Computed values

Calculations on CaSn2Cl6 in Amm2, #38 with r2SCAN+rVV10 yield a ΔHf of -1.74 eV per atom.
With HSE06, we obtain for Ba4B2ON4 in C2/m a calculated lowest direct bandgap of 2.19 eV.
Calculations on K3TiCl2F4 in Pmna, #53 with r2SCAN+U yield a V/N of 20.1 A^3/atom.
Calculations on potassium calcium bromide (KCaBr3) in Cmcm, #63 with r2SCAN+rVV10 yield a net magnetic moment μ of 0.00 Bohr magnetons per atom.
Calculations on SrCu2O3 in Cmmm (double counting: fixed, kelvin: 600) with PBEsol+DMFT at 600 K with a fixed double counting, paramagnetic yield a m*/m_DFT from DMFT of 3.8, a γ_DMFT per f.u. of 17.5 mJ/(mol K²), a largest long-time local moment (z component, paramagnetic DMFT) of 0.4 μB and a largest equal-time local moment along one axis in DMFT of 0.83 μB.
With PBE, we obtain for WCo3B2 in P6/mmm a mass density of 10.98 g/cm3, an energy above the lowest-energy combination of other phases of 181 meV/atom, an atomization energy per atom of 6.17 eV per atom and an electronic density of states at the Fermi level N(EF) of 0.65 per eV per atom.
Calculations on Na2Lu5Au3O10 in R-3m with r²SCAN yield a mass density of 9.55 g/cm3, an energy above the lowest-energy combination of other phases of 55 meV/atom and an atomization energy per atom of 5.79 eV per atom.
Calculations on Mn3Pd3Ge2 in P-62m with r²SCAN yield a ΔHf of -0.34 eV per atom.